* amorphous SiO2 with 4.1 OH per nm², surface O atom (bonded to Si, and to Zn of the adsorbate; 0.5 Å below the adsorbate-free surface's top heavy atom; one of 2 alike) beside the adsorbed product of the step O-H* + O-ZnMe* → (O)2Zn* + CH4 (earlier: ZnMe2 binds at O-H and loses Me as CH4), coverage 0.69 per nm²: r²SCAN+rVV10 (remark: one small patch, and a learned potential made the glass; the surface is metastable, as it has a lower form; the product may have lower forms) r(O-Si) 1.59 Å, O–Zn(ads) bond length 1.80 Å
* diamond-cubic Ge (Fd-3m), Si on Ge's site next to interstitial O, at the measured lattice, charge 0, Cs symmetry: hybrid DFT (HSE06) d(O–Si) at the defect (64-atom host supercell, 1 k-point) 1.605 Å